Computed values

DFT-HSE06 run on beta-Ga2O3 (space group C2/m), Fe on Ga's site next to Ge on Ga's site, charge +1, spin 5/2, on the Ga site with 4 O at a mean 1.84 Å and the Ga site with 6 O at a mean 2.00 Å, about C1 symmetry finished: integrated spin density summed over all Fe sites = 4.31 electrons, integrated spin density summed over all Ga sites = 0.03 electrons, integrated spin density summed over all Ge sites = 0.00 electrons, integrated spin density summed over all O sites = 0.66 electrons